Calculated properties

With GGA-PBEsol, we obtain for Al4 Ga1 N3 P2 (space group C2, #5) a formation energy from the elements of -0.83 eV/atom.
Calculations on Ba3SrHf2Se8 (space group C2) with r²SCAN yield a formation energy from the elements of -1.96 eV/atom.